DFT results

crystal & space group & case & functional & remark & bulk elastic modulus [GPa] \\
\hline
In₆P₅N & P31m & - & MACE-MPA-0 (machine-learned potential) & - & 71 \\
HgZn₃S₂Se₂ & Pmm2 & - & PET-MAD-S 1.6+D3(BJ) (machine-learned potential) & - & 66 \\
Cu4Mn4PAs3 & Amm2 & - & MACE-MPA-0 (machine-learned potential) & not the ground state & 63 \\
Au₂S₃I & R3̄m & - & SevenNet-l3i5 (machine-learned potential) & - & 37 \\
LiNiO₂ (lithium nickel oxide) & P4/mmm & on the lattice of LiTiO2 & PBEsol & - & 115 \\
HfNiSi₂ & Pmn2₁ & - & PET-OMat-S (machine-learned potential) & - & 146 \\
Ge₂SnN₄ & R3m & - & PET-OMAD-S (machine-learned potential) & - & 200 \\
Li₃Ag₃Sn₂ & Pmm2 & - & PET-OMAD-S (machine-learned potential) & - & 59 \\